Calculated properties

Within HSE12, a (010)-oriented surface of Cs₂In₂As₂O (space group C2/m) (slab thickness = 10.8 Å) (remark: doubtful: it includes the strain energy of another functional's geometry) is found to have a γ_surf of 0.44 J/m2.

A (10-10)-oriented surface of MgLaNi₂As₂ (space group P-3m1) (slab thickness = 10.7 Å) was studied in DFT-HSE06 (remark: doubtful: it includes the strain energy of another functional's geometry), where its γ_surf equals 1.39 J/m2.

A (110)-oriented surface of Ca₂YZn₃ (space group P4/mmm) (slab thickness = 7.6 Å) was studied in DFT-r2SCAN, where its γ_surf equals 0.90 J/m2.

Within r2SCAN+SOC, the (110) surface of RhPtGe (space group F-43m) (4.1 Å film) is found to have a γ_surf of 1.79 J/m2.

A (100)-oriented surface of ScAlGe (space group P4/nmm) (slab thickness = 11.6 Å) was studied in DFT-PBEsol, where its γ_surf equals 1.32 J/m2.

Within DFT-PBEsol, the (10-11) surface of Pd3Te4 (space group R-3m) (10.5 Å film) is found to have a γ_surf of 0.81 J/m2.

A (100)-oriented surface of MgGaAs (space group C2) (slab thickness = 11.1 Å) was studied in DFT-r2SCAN, where its γ_surf equals 0.55 J/m2.

A (100)-oriented surface of orthorhombic LuGaO₃ (slab thickness = 11.0 Å) was studied in DFT-HSE06, where its γ_surf equals 1.36 J/m2.

Within HISS+SOC, a (11-20)-oriented surface of Ta₂VC₂ (space group R-3m) (slab thickness = 6.1 Å) (remark: doubtful: it includes the strain energy of another functional's geometry) is found to have a γ_surf of 3.82 J/m2.

Within DFT (LDA), a (001)-oriented surface of NbGe (space group P2₁3) (slab thickness = 15.3 Å) (remark: doubtful: it includes the strain energy of another functional's geometry) is found to have a γ_surf of 1.97 J/m2.

Within DFT-HSE06, a (110)-oriented surface of NbW₃Mo₂ (space group Imma) (slab thickness = 6.1 Å) (remark: doubtful: it includes the strain energy of another functional's geometry) is found to have a γ_surf of 3.88 J/m2.

The (0001) surface of TaSn2 (space group P6422) (14.8 Å film) was studied in PET-MAD-S 1.6 (machine-learned potential), where its γ_surf equals 1.20 J/m2.

Within HSE03, a (110)-oriented surface of FePt₄Zn (space group P4/mmm) (slab thickness = 7.7 Å) (remark: doubtful: it includes the strain energy of another functional's geometry) is found to have a γ_surf of 1.89 J/m2.

The (11-20) surface of CoPdNi2 (space group P3m1) (3.9 Å film) was studied in DFT-HSE06 (remark: doubtful: it includes the strain energy of another functional's geometry), where its γ_surf equals 1.50 J/m2.

A (010)-oriented surface of Ru₃CuAl₈ (space group Immm) (slab thickness = 8.3 Å) was studied in DFT-PBEsol, where its γ_surf equals 1.76 J/m2.

A (11-20)-oriented surface of HfZrN₂ (space group P-6m2) (slab thickness = 7.9 Å) was studied in DFT-r2SCAN, where its γ_surf equals 2.64 J/m2.